1. HfW2O8 (space group P-3m1), sheet, 2 layers: HSE06+D3 mean nearest-neighbour (NN) spacing 1.789 Å, vertical height h between the lowest and highest atoms 13.24 Å, average layer spacing d_avg 6.286 Å
2. ordered MgSe₀.₇₅S₀.₂₅ (space group R3m, No. 160): PET-MAD-S 1.6 (machine-learned potential) K_0 36 GPa
3. In₃Te₂ (space group R3̄m, No. 166): PBEsol c33 55.37 GPa, c44 28.92 GPa, Poisson's ratio (Voigt–Reuss–Hill average) 0.277, longitudinal sound speed in the polycrystalline material 3.055 km s⁻¹, v_t (polycrystal) 1.698 km s⁻¹, Debye characteristic temperature from elastic data 181.8 K
4. Bi2Sb4SeTe8, neutral Se-on-Sb antisite (site 3 of 4) in a sheet, 30-atom cell: HSE06 calculated E_LUMO − E_HOMO 0.000 eV
5. FrTl₂Cl₃ (space group I4/mmm, No. 139), (100)-oriented surface, 4.7 Å slab: r²SCAN ionization potential 5.65 eV
6. SrCaInN (space group Cmcm, No. 63), Ba-for-Ca substitution, 1 out of 8: HSE06 D(E) averaged from about 0.4 eV below to about 0.4 eV above E_F 0.226 states/eV per atom
7. ScRh₂Si₂ (space group I4/mmm, No. 139), (100)-oriented surface, 5.9 Å slab: PBEsol D(E) averaged from about 0.2 eV below to about 0.2 eV above E_F 0.527 states/eV per atom
8. LiLuSTe (space group P3m1, No. 156), I-for-Te substitution, 1 out of 9: HSE06 (remark: doubtful) net μ_spin per cell 1 μ_B
9. B-type yttrium sesquioxide, (001)-oriented surface, 5.6 Å slab: r²SCAN surface energy γ 2.02 J m⁻²; vs experiment: Y2O3 (monoclinic, C2/m): mean surface energy = 2.78 J/m² (surface enthalpy)
10. cubic perovskite strontium metasilicate, Zn-for-Si substitution, 1 out of 8: PBEsol (remark: doubtful) net μ_spin per cell 0.196 μ_B, maximum local spin moment 0.010 μ_B
11. Cu12AlAg3 (space group Immm): EAM (force field) (remark: doubtful: it relaxed to a cell whose proportions differ from the given one's by over 8%) K_0 118 GPa
12. Ag₈Au₂Sn₂Bi₃Sb (space group Fmm2, No. 42): PBEsol (remark: doubtful: the cell and its end members may not have kept one structure) mixing energy relative to Ag₄AuSnSb₂ and Ag₄AuSnBi₂ in the P4̄m2 structure -0.221 meV per atom